{"compound": "Sr6Si2NF", "space_group": "Fm-3m, cubic", "method": "HSE06", "computed band gap [eV]": 0.38}
{"compound": "Re2CaBa3O9", "space_group": "P-3m1, trigonal", "method": "HSE06", "computed band gap [eV]": 1.02}
{"compound": "CoOBr2", "space_group": "Immm, orthorhombic", "method": "r²SCAN+U+rVV10", "computed band gap [eV]": 0.00}
{"compound": "OsOBrCl", "space_group": "Imm2, orthorhombic", "method": "HSE06", "computed band gap [eV]": 1.83}
{"compound": "CrCoCuO4", "space_group": "P4_122, tetragonal", "method": "HSE06", "computed band gap [eV]": 2.18}
{"compound": "MgGa2Te4", "space_group": "R-3m", "method": "HSE06", "computed band gap [eV]": 0.63}
{"compound": "Mn4ZrGe6", "space_group": "Fmm2, orthorhombic", "method": "HSE06", "computed band gap [eV]": 0.00}
{"compound": "Pt3GdBa4O12", "space_group": "C2/m, monoclinic", "method": "r2SCAN", "computed band gap [eV]": 0.00}
{"compound": "Rh2SrSi2", "space_group": "I4/mmm, tetragonal", "method": "HSE06", "computed band gap [eV]": 0.00}
{"compound": "C6H14N4", "space_group": "C2/c", "method": "HSE06", "computed band gap [eV]": 4.22}
{"compound": "Pu2Fr3Cl8", "space_group": "P-1, triclinic", "method": "r²SCAN+rVV10", "computed band gap [eV]": 0.23}
{"compound": "Ga3Ir2V3", "space_group": "P-62m, hexagonal", "method": "r2SCAN", "computed band gap [eV]": 0.00}
{"compound": "EuRa2B6O12", "space_group": "R-3, rhombohedral", "method": "r2SCAN", "computed band gap [eV]": 0.00}
{"compound": "HfNaCsBr6", "space_group": "P-31c, trigonal", "method": "HSE06", "computed band gap [eV]": 4.72}
{"compound": "Cs2LiAs", "space_group": "Cmcm", "method": "HSE06", "computed band gap [eV]": 1.54}
{"compound": "PuZnPb2O8", "space_group": "C2/m, monoclinic", "method": "HSE06", "computed band gap [eV]": 2.26}
{"compound": "ZnK2RbCl5", "space_group": "I4/mcm, tetragonal", "method": "HSE06", "computed band gap [eV]": 5.71}
{"compound": "Pt2Ni2Hf3As4", "space_group": "Pm, monoclinic", "method": "HSE06", "computed band gap [eV]": 0.00}
{"compound": "P", "space_group": "Pm", "method": "HSE06", "computed band gap [eV]": 1.69, "expt.": "P (black phosphorus): band gap = 0.3 eV (multilayer)"}
{"compound": "Ti2Pt2AlSb", "space_group": "I-42d", "method": "HSE06", "computed band gap [eV]": 1.46}
{"compound": "CsScH2P2O8", "space_group": "P2_1/c, monoclinic", "method": "r2SCAN", "computed band gap [eV]": 5.61}
{"compound": "HfGd2N3", "space_group": "P-3m1, trigonal", "method": "r2SCAN", "computed band gap [eV]": 0.00}
{"compound": "Sr6PN2I3", "space_group": "C2/m, monoclinic", "method": "HSE06", "computed band gap [eV]": 2.64}
{"compound": "M-yttrium niobate", "method": "GW (G0W0@r²SCAN)", "computed band gap [eV]": 5.76, "expt.": "band gap = 4.1 eV"}